Calculated properties

rhombohedral Hf$_2$Pt$_2$GeSn [R3m]
functional: r2SCAN meta-GGA
volume: 20.3 Å³ per atom

Al5As3Se3 [Pmm2]
functional: MS1
hole mass (harmonic mean over directions): 1.044 m_e